| crystal | space group | system | lab value | theory | remark | result |
|---|---|---|---|---|---|---|
| In2Al3As4P | R3m | - | - | HSE06 hybrid DFT | - | calculated band gap 1.62 eV |
| Sn5S2Te3 | C2/m | on the lattice of Ge5S2Te3 | - | DFT (PBEsol) | without LO-TO splitting | highest zone-center phonon 251 cm⁻¹ |
| MgZrIrIn | F-43m | +3% biaxial strain in the (001) plane | - | r2SCAN meta-GGA | - | energy relative to the unstrained cell 11.84 meV/atom; mean in-plane stress, positive in tension 3.657 GPa |
| K4SeSO6 | P3m1, trigonal | (0001) plane strained biaxially by -3% | - | DFT (PBEsol) | - | volume 17.9 Å³ per atom |
| NiCu3Mo2Ti6 | I4mm, tetragonal | - | - | HSE06 hybrid DFT | - | volume 14.8 Å³ per atom |
| LiScSe2 | P-3m1, trigonal | - | - | r2SCAN meta-GGA | - | calculated band gap 1.38 eV |
| Mg7Se2Te5 | R3m | +1.8% shear strain between [11-20] and [0001] | - | DFT (PBEsol) | - | energy relative to the unstrained cell 0.330 meV/atom; shear stress 0.189 GPa |
| TlAgNa2Br3Cl3 | P1, triclinic | - | - | DFT-LDA | - | formation energy -1.18 eV per atom |
| PbIr2Ge | P-6m2, hexagonal | - | - | SCAN+rVV10 | - | volume 18.1 Å³ per atom |
| rock-salt BaTe | Fm-3m | at 0.5 GPa | - | r2SCAN meta-GGA | - | electron effective mass 0.38 electron masses |
| hexagonal diamond Si | - | - | Si (Fd-3m): smallest direct gap = 3.37 eV (0 K, at Gamma point) | CAM-B3LYP | - | calculated smallest direct gap 4.512 eV |
| MgCaLi2Br6 | R3, rhombohedral | - | - | RS-DDH+SOC | - | calculated band gap 6.61 eV |